Calculated properties

When a RuIrO4(010) slab in #65 (O termination above RuIrO2) is calculated with r²SCAN, the outer atoms move out from slab middle (O) is -0.04 Å.